precursor complex in the gas-phase ligand metathesis of TiH3Cl with BH3 giving TiH4 and BH2Cl, total electron spin 0 by PBE0-D3(BJ)//ωB97X-D3(BJ) (remark: not checked against measurements) → enthalpy minus the summed enthalpies of the isolated reactants, all at 298 K -258.9 kJ mol⁻¹
Si(110), with one H on each top Si atom, etch step (*Si)(*SiH)2Si• + IF5(g) → (*Si)(*SiH)2SiF + IF4(g) (the dangling bond taking F from IF5), 1.25 nm² cell by HSE06-D3(BJ)//r2SCAN+rVV10 (remark: this method missed its lab check on barriers; a state is metallic, and so sensitive to the k-mesh; its electronic state is in doubt; semilocal DFT tends to lower or remove radicals' barriers) → transition-state energy relative to the adsorbed products 1.94 eV, largest forward energy span between any two states of the reaction profile, including desorption 0.37 eV